At the DFT (PBEsol) level, a single Ru adatom on the Cu(100) surface whose outermost layer is one-quarter W (remark: a lower site may have been missed; the adatom is metastable, as it's lower once it enters or rearranges the surface; the adatom is partly embedded, or the surface buckles under it; probably depends on the cell's size; the added element's arrangement is assumed) shows a ΔEex (exchange with a surface atom) of 0.329 eV.